GGA-PBEsol run on Mg3Cd2O5 in R-3m, No. 166, same cell size and shape as Mg3Zn2O5 finished: average nearest-neighbor distance = 2.076 Å, average distance from the Cd site to its 6 nearest neighbors = 2.246 Å
PBE+D3(BJ) run on ScNbPTe2 in R3m, No. 160 finished: E_form = -0.9 eV atom⁻¹
r²SCAN run on V3MoO6 in R3, +2.4% biaxial strain in the (0001) plane, other dimensions held finished: average nearest-neighbor distance = 2.031 Å, shortest O–neighbor distance in the first coordination shell = 2.003 Å, d_max from O to its first coordination shell = 2.113 Å
GGA-PBE run on KAgSeO6 in P312, No. 149, at 12 GPa (remark: doubtful) finished: me* = 2.23 mₑ